First-principles data

At the WC level, an atomically thin sheet of molybdenum trioxide (both in-plane lattice constants changed by +1%) shows an ionization energy of 8.2 eV.
According to DFT (PBEsol), an atomically thin sheet of Bi<sub>2</sub>STe<sub>2</sub> (remark: doubtful) has an ionization energy of 6.1 eV.
At the rSCAN level, a sheet of W3Se5S (+2% biaxial strain in its plane) (remark: doubtful) shows an ionization energy of 5.4 eV.
At the DFT (PBEsol) level, an atomically thin sheet of molybdenum disulfide shows an ionization energy of 5.9 eV.
At the DFT (PBE) level, an atomically thin sheet of GaInSeTe (remark: doubtful) shows an ionization energy of 5.4 eV.
At the WC level, an atomically thin sheet of ordered GaSe<sub>0.5</sub>S<sub>0.5</sub> (remark: doubtful) shows an ionization energy of 6.2 eV.
According to DFT (PBEsol), a sheet of SnCdS2 (on the lattice of SnCdSe2) (remark: doubtful) has an ionization energy of 5.8 eV.
At the DFT (PBE) level, an atomically thin sheet of ordered Mo<sub>0.25</sub>W<sub>0.75</sub>Se<sub>2</sub> (both in-plane lattice constants changed by +3%) shows an ionization energy of 5.2 eV.
At the PBE0@PBE level, a sheet of PbZnTe2 (+1% biaxial strain in its plane) shows an ionization energy of 6.1 eV.
At the DFT-LDA level, a sheet of ScGeBiS4 (remark: doubtful) shows an ionization energy of 6.8 eV.
According to DFT (PBEsol), an atomically thin sheet of germanium selenide (remark: doubtful) has an ionization energy of 5.7 eV.
According to hybrid DFT (HSE06), an atomically thin sheet of GeSSe (at the lattice parameters of HfSSe) (remark: doubtful) has an ionization energy of 7.0 eV.
At the WC level, an atomically thin sheet of gallium telluride shows an ionization energy of 5.3 eV.
According to DFT (PBEsol), an atomically thin sheet of MoSSe (both in-plane lattice constants changed by +2%) (remark: doubtful) has an ionization energy of 5.3 eV.
According to DFT-LDA, a sheet of InGaS2 (on the lattice of InGaSe2) (remark: doubtful) has an ionization energy of 6.4 eV.
At the HSE06@PBE level, an atomically thin sheet of indium gallium telluride (In<sub>5</sub>GaTe<sub>6</sub>) shows an ionization energy of 5.7 eV.
According to DFT (PBE), an atomically thin sheet of HfSSe has an ionization energy of 5.8 eV.
At the DFT (PBEsol) level, a sheet of PbSnO2 (remark: doubtful) shows an ionization energy of 5.0 eV.
According to PBE+D4, a sheet of InTe has an ionization energy of 5.4 eV.
At the DFT (r2SCAN) level, an atomically thin sheet of bismuth sulfobromide (remark: doubtful: the k-points may have missed a band edge, or a crossing of bands) shows an ionization energy of 7.0 eV.
According to hybrid DFT (HSE06), an atomically thin sheet of Sn<sub>2</sub>TiS<sub>4</sub>Se<sub>2</sub> (remark: doubtful) has an ionization energy of 6.6 eV.
At the hybrid DFT (HSE06) level, an atomically thin sheet of bismuth sulfide shows an ionization energy of 6.4 eV.
At the HSEsol level, an atomically thin sheet of boron nitride (uniaxial ε = -2.4% along the shortest lattice translation) shows an ionization energy of 6.6 eV.
At the DFT (PBEsol) level, a sheet of GeS (-3% biaxial strain in its plane) shows an ionization energy of 4.7 eV.